Computed values

Q: What does rVV10 give for rhombohedral GeSb₂S₄ [R3̄m, #166]?
A: The elastic constant C13 is 23.25 GPa, the elastic constant C33 is 49.37 GPa, the elastic constant C44 is 23.21 GPa and the Poisson's ratio (Hill average) is 0.244.

Task: estimate the DFT (PBEsol) result for tetragonal ScZrIn [I4mm, #107].
Answer: elastic constant C13 78.04 GPa, elastic constant C33 99.36 GPa, elastic constant C44 85.03 GPa, Poisson's ratio (Hill average) 0.296, longitudinal speed of sound in a polycrystal 4.709 km/s and transverse speed of sound in a polycrystal 2.535 km/s

Q: What does DFT (PBEsol) give for rhombohedral MgLa₂FeS₆ [R3̄, #148]?
A: The elastic constant C13 is 49.96 GPa, the elastic constant C33 is 96.35 GPa, the elastic constant C44 is 20.27 GPa, the largest spin moment on one atom is 1.529 μB, the Poisson's ratio (Hill average) is 0.368 and the longitudinal speed of sound in a polycrystal is 4.732 km/s.

Task: estimate the DFT (PBEsol) result for tetragonal Cu₂InBSe₄ [I4̄, #82].
Answer: elastic constant C13 65.15 GPa, elastic constant C33 108.4 GPa, elastic constant C44 41.22 GPa, Poisson's ratio (Hill average) 0.322, longitudinal speed of sound in a polycrystal 4.522 km/s and transverse speed of sound in a polycrystal 2.318 km/s

Q: What does DFT (PBEsol) give for tetragonal MgPt₂In [P4/mmm, #123]?
A: The elastic constant C13 is 133.6 GPa, the elastic constant C33 is 221.4 GPa, the elastic constant C44 is 75.00 GPa, the Drude plasma energy (mean over directions) is 7.050 eV, the Drude plasma energy (in the basal plane) is 5.878 eV and the Drude plasma energy (along c) is 8.944 eV.

Q: What does DFT (PBEsol) give for tetragonal Sr₄MgO₅ [I4/mmm, #139]?
A: The elastic constant C13 is 49.35 GPa, the elastic constant C33 is 179.3 GPa, the elastic constant C44 is 55.70 GPa, the Poisson's ratio (Hill average) is 0.237, the longitudinal speed of sound in a polycrystal is 5.996 km/s and the transverse speed of sound in a polycrystal is 3.520 km/s.

Q: What does DFT (r2SCAN) give for trigonal SrCa₂Te₃ [P3̄m1, #164]?
A: The elastic constant C13 is 25.65 GPa, the elastic constant C33 is 64.07 GPa, the elastic constant C44 is 30.95 GPa, the Poisson's ratio (Hill average) is 0.234, the longitudinal speed of sound in a polycrystal is 4.010 km/s and the transverse speed of sound in a polycrystal is 2.364 km/s.

Q: What does DFT (PBEsol) give for trigonal CsRb₂I₃ [P3̄m1, #164]?
A: The elastic constant C13 is 8.98 GPa, the elastic constant C33 is 14.15 GPa, the elastic constant C44 is 8.75 GPa, the Poisson's ratio (Hill average) is 0.298, the longitudinal speed of sound in a polycrystal is 2.155 km/s and the transverse speed of sound in a polycrystal is 1.155 km/s.

Task: estimate the N12 result for Cs2Mg2AsSb [P4mm].
Answer: elastic constant C13 7.27 GPa, elastic constant C33 12.45 GPa, elastic constant C44 7.57 GPa, Poisson's ratio (Hill average) 0.171, longitudinal speed of sound in a polycrystal 2.644 km/s and transverse speed of sound in a polycrystal 1.666 km/s

Q: What does DFT (PBEsol) give for MgCd2ZnSe4 [P3m1]?
A: The elastic constant C13 is 37.12 GPa, the elastic constant C33 is 89.91 GPa, the elastic constant C44 is 14.05 GPa, the Poisson's ratio (Hill average) is 0.357, the longitudinal speed of sound in a polycrystal is 3.865 km/s and the transverse speed of sound in a polycrystal is 1.820 km/s.

Task: estimate the DFT (PBEsol) result for tetragonal ordered Mg₀.₈Cd₀.₂Te [I4̄m2, #119].
Answer: elastic constant C13 32.41 GPa, elastic constant C33 46.03 GPa, elastic constant C44 16.88 GPa, Poisson's ratio (Hill average) 0.354, longitudinal speed of sound in a polycrystal 3.574 km/s and transverse speed of sound in a polycrystal 1.700 km/s

Q: What does DFT (PBEsol) give for tetragonal Na₂AlGaTe₄ [I4̄2m, #121]?
A: The elastic constant C13 is 10.81 GPa, the elastic constant C33 is 76.24 GPa, the elastic constant C44 is 12.16 GPa and the Poisson's ratio (Hill average) is 0.330.

Task: estimate the DFT (PBEsol) result for tetragonal Ru₂Co₃Ag [P4/mmm, #123] (remark: doubtful).
Answer: elastic constant C13 159.3 GPa, elastic constant C33 322.5 GPa, elastic constant C44 137.4 GPa, largest spin moment on one atom 0.598 μB, Poisson's ratio (Hill average) 0.260 and longitudinal speed of sound in a polycrystal 5.873 km/s

Q: What does DFT (PBEsol) give for RbK3S2 [P-4m2]?
A: The elastic constant C13 is 12.19 GPa, the elastic constant C33 is 35.06 GPa, the elastic constant C44 is 7.91 GPa, the Poisson's ratio (Hill average) is 0.298, the longitudinal speed of sound in a polycrystal is 3.841 km/s and the transverse speed of sound in a polycrystal is 2.059 km/s.

Q: What does DFT (PBEsol) give for rhombohedral CaPdZnGa [R3m, #160]?
A: The elastic constant C13 is 26.46 GPa, the elastic constant C33 is 65.64 GPa, the elastic constant C44 is 19.61 GPa, the Drude plasma energy (mean over directions) is 5.665 eV, the Drude plasma energy (in the basal plane) is 6.498 eV and the Drude plasma energy (along c) is 3.440 eV.

Q: What does DFT (PBEsol) give for trigonal Pb₃Hf₂TiO₉ [P3m1, #156]?
A: The elastic constant C13 is 84.19 GPa, the elastic constant C33 is 209.4 GPa, the elastic constant C44 is 20.58 GPa, the Poisson's ratio (Hill average) is 0.370, the longitudinal speed of sound in a polycrystal is 4.488 km/s and the transverse speed of sound in a polycrystal is 2.036 km/s.

Task: estimate the DFT (PBEsol) result for trigonal LiRhTe₂ [P3̄m1, #164].
Answer: elastic constant C13 35.40 GPa, elastic constant C33 49.53 GPa, elastic constant C44 35.74 GPa, Poisson's ratio (Hill average) 0.249, longitudinal speed of sound in a polycrystal 3.700 km/s and transverse speed of sound in a polycrystal 2.139 km/s

Q: What does hybrid DFT (HSE06) give for tetragonal CrAu₂Pd [P4/mmm, #123]?
A: The elastic constant C13 is 120.2 GPa, the elastic constant C33 is 182.1 GPa, the elastic constant C44 is 73.04 GPa, the largest spin moment on one atom is 4.058 μB, the Poisson's ratio (Hill average) is 0.340 and the longitudinal speed of sound in a polycrystal is 3.772 km/s.

Q: What does DFT (PBEsol) give for rhombohedral FeCo₄ [R3̄m, #166]?
A: The elastic constant C13 is 129.7 GPa, the elastic constant C33 is 427.6 GPa, the elastic constant C44 is 70.72 GPa, the largest spin moment on one atom is 2.355 μB, the Poisson's ratio (Hill average) is 0.322 and the longitudinal speed of sound in a polycrystal is 6.179 km/s.

Task: estimate the DFT (PBEsol) result for tetragonal Fe₈Al [I4/mmm, #139].
Answer: elastic constant C13 168.5 GPa, elastic constant C33 326.1 GPa, elastic constant C44 151.0 GPa, largest spin moment on one atom 2.138 μB, Poisson's ratio (Hill average) 0.283 and longitudinal speed of sound in a polycrystal 6.671 km/s

Q: What does DFT (PBEsol) give for PdAgZn [I4mm]?
A: The elastic constant C13 is 134.6 GPa, the elastic constant C33 is 145.7 GPa, the elastic constant C44 is 73.56 GPa, the Poisson's ratio (Hill average) is 0.380, the longitudinal speed of sound in a polycrystal is 4.248 km/s and the transverse speed of sound in a polycrystal is 1.869 km/s.

Q: What does hybrid DFT (HSE06) give for rhombohedral zinc metasilicate [R3c, #161]?
A: The elastic constant C13 is 125.5 GPa, the elastic constant C33 is 415.4 GPa, the elastic constant C44 is 135.3 GPa, the Poisson's ratio (Hill average) is 0.253, the longitudinal speed of sound in a polycrystal is 9.155 km/s and the transverse speed of sound in a polycrystal is 5.265 km/s.

Task: estimate the HSEsol result for trigonal Fe₂Co₃Si [P3̄m1, #164].
Answer: elastic constant C13 120.6 GPa, elastic constant C33 439.9 GPa, elastic constant C44 116.4 GPa, largest spin moment on one atom 3.300 μB, Poisson's ratio (Hill average) 0.259 and longitudinal speed of sound in a polycrystal 7.084 km/s

Q: What does DFT (PBEsol) give for hexagonal CaZnOTe [P6₃mc, #186]?
A: The elastic constant C13 is 29.52 GPa, the elastic constant C33 is 77.45 GPa, the elastic constant C44 is 21.43 GPa, the Poisson's ratio (Hill average) is 0.292, the longitudinal speed of sound in a polycrystal is 4.277 km/s and the transverse speed of sound in a polycrystal is 2.318 km/s.

Q: What does DFT (PBEsol) give for tetragonal ScRhAg₂ [I4/mmm, #139]?
A: The elastic constant C13 is 99.21 GPa, the elastic constant C33 is 187.7 GPa, the elastic constant C44 is 69.84 GPa, the Drude plasma energy (mean over directions) is 4.106 eV, the Drude plasma energy (in the basal plane) is 3.643 eV and the Drude plasma energy (along c) is 4.902 eV.